With G0W0@ωB97X-D3(BJ)//ωB97X-D3(BJ), we obtain for gaseous SnMe3(dmae) (name: (2-dimethylaminoethoxo)trimethyltin) (remark: not checked against measurements) a binding energy of occupied level 2 (counted from the highest, with levels of like energy grouped) of 9.4 eV, a binding energy of occupied level 3 (counted from the highest, with levels of like energy grouped) of 9.8 eV, a binding energy of occupied level 4 (counted from the highest, with levels of like energy grouped) of 10.2 eV, a binding energy of occupied level 5 (counted from the highest, with levels of like energy grouped) of 10.5 eV, a binding energy of occupied level 6 (counted from the highest, with levels of like energy grouped) of 12.5 eV and a binding energy of occupied level 7 (counted from the highest, with levels of like energy grouped) of 13.0 eV. With G0W0@ωB97X-D3(BJ)//ωB97X-D3(BJ), we obtain for gaseous SbO(OH) (name: hydroxooxoantimony) (remark: not checked against measurements) a binding energy of occupied level 2 (counted from the highest, with levels of like energy grouped) of 10.8 eV, a binding energy of occupied level 3 (counted from the highest, with levels of like energy grouped) of 11.3 eV, a binding energy of occupied level 4 (counted from the highest, with levels of like energy grouped) of 12.8 eV, a binding energy of occupied level 5 (counted from the highest, with levels of like energy grouped) of 13.1 eV, a binding energy of occupied level 6 (counted from the highest, with levels of like energy grouped) of 15.5 eV and a binding energy of occupied level 7 (counted from the highest, with levels of like energy grouped) of 18.4 eV. Calculations on gaseous In(SH) (name: (sulfanyl)indium) with G0W0@ωB97X-D3(BJ)//ωB97X-D3(BJ) (remark: not checked against measurements) yield a binding energy of occupied level 2 (counted from the highest, with levels of like energy grouped) of 9.2 eV, a binding energy of occupied level 3 (counted from the highest, with levels of like energy grouped) of 12.1 eV, a binding energy of occupied level 4 (counted from the highest, with levels of like energy grouped) of 13.4 eV, a binding energy of occupied level 5 (counted from the highest, with levels of like energy grouped) of 21.3 eV, a binding energy of occupied level 6 (counted from the highest, with levels of like energy grouped) of 24.6 eV and a binding energy of occupied level 7 (counted from the highest, with levels of like energy grouped) of 24.7 eV. With G0W0@ωB97X-D3(BJ)//ωB97X-D3(BJ), we obtain for gaseous AlH3(OH2) (name: aquatrihydridoaluminium) (remark: not checked against measurements) a binding energy of occupied level 2 (counted from the highest, with levels of like energy grouped) of 13.2 eV, a binding energy of occupied level 3 (counted from the highest, with levels of like energy grouped) of 15.7 eV, a binding energy of occupied level 4 (counted from the highest, with levels of like energy grouped) of 18.2 eV, a binding energy of occupied level 5 (counted from the highest, with levels of like energy grouped) of 21.4 eV and a binding energy of occupied level 6 (counted from the highest, with levels of like energy grouped) of 35.0 eV. With G0W0@ωB97X-D3(BJ)//ωB97X-D3(BJ), we obtain for gaseous ZnEt(nBu) (name: butyl(ethyl)zinc) (remark: not checked against measurements) a binding energy of occupied level 2 (counted from the highest, with levels of like energy grouped) of 10.6 eV, a binding energy of occupied level 3 (counted from the highest, with levels of like energy grouped) of 11.6 eV, a binding energy of occupied level 4 (counted from the highest, with levels of like energy grouped) of 12.1 eV, a binding energy of occupied level 5 (counted from the highest, with levels of like energy grouped) of 12.5 eV, a binding energy of occupied level 6 (counted from the highest, with levels of like energy grouped) of 12.8 eV and a binding energy of occupied level 7 (counted from the highest, with levels of like energy grouped) of 13.9 eV. Calculations on gaseous In(SiMe3)Cl2 (name: dichloro(trimethylsilyl)indium) with G0W0@ωB97X-D3(BJ)//ωB97X-D3(BJ) (remark: not checked against measurements) yield a binding energy of occupied level 2 (counted from the highest, with levels of like energy grouped) of 10.9 eV, a binding energy of occupied level 3 (counted from the highest, with levels of like energy grouped) of 11.4 eV, a binding energy of occupied level 4 (counted from the highest, with levels of like energy grouped) of 11.7 eV, a binding energy of occupied level 5 (counted from the highest, with levels of like energy grouped) of 12.0 eV, a binding energy of occupied level 6 (counted from the highest, with levels of like energy grouped) of 13.9 eV and a binding energy of occupied level 7 (counted from the highest, with levels of like energy grouped) of 14.4 eV. With G0W0@ωB97X-D3(BJ)//ωB97X-D3(BJ), we obtain for gaseous SrBr2 (name: strontium dibromide) (remark: not checked against measurements) a binding energy of occupied level 2 (counted from the highest, with levels of like energy grouped) of 10.2 eV, a binding energy of occupied level 3 (counted from the highest, with levels of like energy grouped) of 11.1 eV and a binding energy of occupied level 4 (counted from the highest, with levels of like energy grouped) of 22.3 eV. With G0W0@ωB97X-D3(BJ)//ωB97X-D3(BJ), we obtain for gaseous MgCp(SMe) (name: (cyclopentadienyl)(methanethiolato)magnesium) (remark: not checked against measurements) a binding energy of occupied level 2 (counted from the highest, with levels of like energy grouped) of 9.2 eV, a binding energy of occupied level 3 (counted from the highest, with levels of like energy grouped) of 9.3 eV, a binding energy of occupied level 4 (counted from the highest, with levels of like energy grouped) of 12.0 eV, a binding energy of occupied level 5 (counted from the highest, with levels of like energy grouped) of 13.4 eV, a binding energy of occupied level 6 (counted from the highest, with levels of like energy grouped) of 14.0 eV and a binding energy of occupied level 7 (counted from the highest, with levels of like energy grouped) of 14.2 eV. With G0W0@ωB97X-D3(BJ)//ωB97X-D3(BJ), we obtain for gaseous LiMe (name: methyllithium) (remark: not checked against measurements) a binding energy of occupied level 2 (counted from the highest, with levels of like energy grouped) of 11.7 eV and a binding energy of occupied level 3 (counted from the highest, with levels of like energy grouped) of 19.6 eV. Calculations on gaseous SnH3Br (name: bromotrihydridotin) with G0W0@ωB97X-D3(BJ)//ωB97X-D3(BJ) (remark: not checked against measurements) yield a binding energy of occupied level 2 (counted from the highest, with levels of like energy grouped) of 12.1 eV, a binding energy of occupied level 3 (counted from the highest, with levels of like energy grouped) of 12.7 eV, a binding energy of occupied level 4 (counted from the highest, with levels of like energy grouped) of 17.5 eV and a binding energy of occupied level 5 (counted from the highest, with levels of like energy grouped) of 23.9 eV. Calculations on gaseous In(NH2)(NHtBu)2 (name: amidobis(tert-butylamido)indium) with G0W0@ωB97X-D3(BJ)//ωB97X-D3(BJ) (remark: not checked against measurements) yield a binding energy of occupied level 2 (counted from the highest, with levels of like energy grouped) of 8.5 eV, a binding energy of occupied level 3 (counted from the highest, with levels of like energy grouped) of 9.4 eV, a binding energy of occupied level 4 (counted from the highest, with levels of like energy grouped) of 10.7 eV, a binding energy of occupied level 5 (counted from the highest, with levels of like energy grouped) of 11.1 eV, a binding energy of occupied level 6 (counted from the highest, with levels of like energy grouped) of 11.9 eV and a binding energy of occupied level 7 (counted from the highest, with levels of like energy grouped) of 12.1 eV. With G0W0@ωB97X-D3(BJ)//ωB97X-D3(BJ), we obtain for gaseous SnMe3(SiMe3) (name: trimethyl(trimethylsilyl)tin) (remark: not checked against measurements) a binding energy of occupied level 2 (counted from the highest, with levels of like energy grouped) of 9.8 eV, a binding energy of occupied level 3 (counted from the highest, with levels of like energy grouped) of 11.0 eV, a binding energy of occupied level 4 (counted from the highest, with levels of like energy grouped) of 13.5 eV, a binding energy of occupied level 5 (counted from the highest, with levels of like energy grouped) of 13.8 eV, a binding energy of occupied level 6 (counted from the highest, with levels of like energy grouped) of 14.3 eV and a binding energy of occupied level 7 (counted from the highest, with levels of like energy grouped) of 14.7 eV. With G0W0@ωB97X-D3(BJ)//ωB97X-D3(BJ), we obtain for gaseous [MgF2]2 (name: magnesium difluoride dimer) (remark: not checked against measurements) a binding energy of occupied level 2 (counted from the highest, with levels of like energy grouped) of 14.2 eV, a binding energy of occupied level 3 (counted from the highest, with levels of like energy grouped) of 15.9 eV, a binding energy of occupied level 4 (counted from the highest, with levels of like energy grouped) of 16.6 eV, a binding energy of occupied level 5 (counted from the highest, with levels of like energy grouped) of 17.0 eV, a binding energy of occupied level 6 (counted from the highest, with levels of like energy grouped) of 17.5 eV and a binding energy of occupied level 7 (counted from the highest, with levels of like energy grouped) of 34.5 eV. With G0W0@ωB97X-D3(BJ)//ωB97X-D3(BJ), we obtain for gaseous Sn(dmae)2 (name: bis(2-dimethylaminoethoxo)tin) (remark: not checked against measurements) a binding energy of occupied level 2 (counted from the highest, with levels of like energy grouped) of 8.7 eV, a binding energy of occupied level 3 (counted from the highest, with levels of like energy grouped) of 9.1 eV, a binding energy of occupied level 4 (counted from the highest, with levels of like energy grouped) of 9.5 eV, a binding energy of occupied level 5 (counted from the highest, with levels of like energy grouped) of 10.2 eV, a binding energy of occupied level 6 (counted from the highest, with levels of like energy grouped) of 11.0 eV and a binding energy of occupied level 7 (counted from the highest, with levels of like energy grouped) of 12.5 eV. With G0W0@ωB97X-D3(BJ)//ωB97X-D3(BJ), we obtain for gaseous ZnMeBr (name: bromo(methyl)zinc) (remark: not checked against measurements) a binding energy of occupied level 2 (counted from the highest, with levels of like energy grouped) of 10.8 eV, a binding energy of occupied level 3 (counted from the highest, with levels of like energy grouped) of 12.5 eV, a binding energy of occupied level 4 (counted from the highest, with levels of like energy grouped) of 14.2 eV, a binding energy of occupied level 5 (counted from the highest, with levels of like energy grouped) of 17.6 eV, a binding energy of occupied level 6 (counted from the highest, with levels of like energy grouped) of 17.8 eV and a binding energy of occupied level 7 (counted from the highest, with levels of like energy grouped) of 22.4 eV. Calculations on gaseous SbCl3(SMe2) (name: trichloro(dimethyl sulfide)antimony) with G0W0@ωB97X-D3(BJ)//ωB97X-D3(BJ) (remark: not checked against measurements) yield a binding energy of occupied level 2 (counted from the highest, with levels of like energy grouped) of 10.5 eV, a binding energy of occupied level 3 (counted from the highest, with levels of like energy grouped) of 11.0 eV, a binding energy of occupied level 4 (counted from the highest, with levels of like energy grouped) of 11.5 eV, a binding energy of occupied level 5 (counted from the highest, with levels of like energy grouped) of 11.9 eV, a binding energy of occupied level 6 (counted from the highest, with levels of like energy grouped) of 12.9 eV and a binding energy of occupied level 7 (counted from the highest, with levels of like energy grouped) of 13.5 eV.